Simulation summary

When SrSnO3 in Imma is calculated with DFT (LDA), the calculated band gap Eg is 1.42 eV. In the lab, SrSnO3 (perovskite, Pnma) shows an optical gap of 4.06 eV. We ran DFT (PBEsol) on sulvanite-type copper tantalum telluride and found that its formation energy is -0.22 eV atom⁻¹. When the (11-20) facet of rhombohedral dimolybdenum nitride (Mo2N) in R-3m, No. 166 (5.8 Å film) is calculated with RPBE, the vacuum work function is 3.53 eV. When Mo2N (phase not stated) is measured, the work function is 5.33 eV. When a sheet of CuC2N2S2 in P-1 (2 layers) is calculated with PBE+D3(BJ) (remark: not the ground state), the CBM depth below vacuum is 5.80 eV. We ran DFT (PBEsol) on Cu_Fe in tetragonal FeCo2Ni in P4/mmm, No. 123 (12.5% Cu) and found that its near-Fermi-level density of states (DOS, window half-width ≈ 0.4 eV) is 1.038 states/eV per atom, its spin polarization near the Fermi level is -46.63 %, its total magnetic moment per cell is 47.89 μ_B and its max. atomic spin moment ms is 2.582 μ_B. When triclinic ordered YAl1.5Ga0.5N3 in P1, No. 1 is calculated with DFT (PBEsol), the mass per unit volume is 4.552 g/cc, the average distance from each atom to its closest neighbor is 1.952 Å, the length of lattice vector a is 5.134 Å, the lattice constant b is 5.776 Å, the length of lattice vector c is 5.838 Å and the mean nearest-neighbour (NN) distance of aluminum for a coordination number of 4 is 1.895 Å. When monoclinic TaSn2S3Se3 in Cm, No. 8 is calculated with PBE+D3(BJ), the average layer spacing d_avg is 5.841 Å. When V_La (q = 0) (site 5 of 6) in monoclinic MgLa6In in Cm, No. 8 (24-atom cell) is calculated with DFT (PBE), the near-Fermi-level density of states (DOS, window half-width ≈ 0.4 eV) is 1.386 states/eV per atom.